DFT results

Formula, Symmetry, System, Method, Plasma energy of the free electrons [eV]
BiSe3Y4, No. 221, -, "r2SCAN+rVV10, from the optical spectrum", 4.99
Al15Ca4Ho, No. 166, "wavelength: 532, thickness: 10", "PBEsol, from the optical spectrum", 5.01
Sc4SbSeI4, P2/m, -, "r2SCAN, from the optical spectrum", 2.52
CN10O6Sc17, No. 12, -, "r2SCAN, from the optical spectrum", 4.28
La8O51Ti3W13, No. 156, "wavelength: 633, thickness: 10", "r2SCAN, from the optical spectrum", 2.75
GeMg4Ni4Sb3, No. 215, -, "r2SCAN+rVV10, from the optical spectrum", 4.93
B2Mg2Si, No. 187, -, "r2SCAN, from the optical spectrum", 6.54
Cd4LiMg4, No. 164, -, "r2SCAN, from the optical spectrum", 6.72
Al14GeTa2Zn3, No. 11, -, "r2SCAN, from the optical spectrum", 3.70
WB4, P63/mmc, -, "r2SCAN, from the optical spectrum", 3.31
Pu2C3-type dilanthanum tricarbide, -, -, "r2SCAN, from the optical spectrum", 1.40
Bi6O12Ta, No. 148, -, "r2SCAN+rVV10, from the optical spectrum", 1.50
C2Mg6O7Ti3, No. 164, -, "r2SCAN, from the optical spectrum", 2.70
CaHf2LuN4, No. 166, -, "r2SCAN, from the optical spectrum", 4.51
FMg3N3Nb, No. 160, -, "r2SCAN, from the optical spectrum", 3.14
LiIr2Al4, R-3m, -, "r2SCAN, from the optical spectrum", 5.82
N8Sc3TaZr3, No. 12, -, "r2SCAN, from the optical spectrum", 4.69
CaGaN, P4/nmm, -, "r2SCAN, from the optical spectrum", 4.22
NbS4Te, No. 36, -, "r2SCAN, from the optical spectrum", 3.20
CuLiSc2, No. 216, -, "r2SCAN, from the optical spectrum", 1.71
K2O5Ta2, No. 131, -, "r2SCAN, from the optical spectrum", 3.56
C3Cl2Hf4, No. 164, -, "r2SCAN, from the optical spectrum", 3.09
Al2Cu3Sc, No. 194, -, "r2SCAN, from the optical spectrum", 4.73
Sn3Ta2O6, P63/mcm, -, "r2SCAN+rVV10, from the optical spectrum", 6.05